First-principles data

amorphous InGaZnO4 of low density (5.24 g/cm³), O atom (bonded to 1 Ga and 2 Zn; 3.61 Å from the defect) at an O vacancy holding two H (charge +2; as one H on metal and a hydroxyl; the missing O was bonded to 1 In, 1 Ga and 1 Zn; nearest metals Ga at 1.6 Å, Zn at 2.0 Å, Zn at 3.0 Å, In at 3.0 Å and In at 3.6 Å) by HSE06 on r2SCAN geometries (remark: such values missed their lab check; a learned potential made the glass; the sign means little, as η is near 1) → C_Q(¹⁷O) 4.73 MHz
hydroxylated α-cristobalite SiO2(101) (single silanols, 4.9 OH/nm²), band of the Hf-Cl stretch of Cl bonded to Hf (one mode per cell) at the reacting site after the step Hf-O-H* + HfCl4 → Hf-O-HfCl3* + HCl (earlier: HfCl4 binds at O-H and loses Cl as HCl, then H2O replaces the grafted group's Cl with OH, releasing HCl (three times)), 1.6 nm² cell by PBEsol (remark: such values missed their lab check in r2SCAN+rVV10; the product may have lower forms; less sure, as it couples to atoms that were held) → ν̃_harm 326 1/cm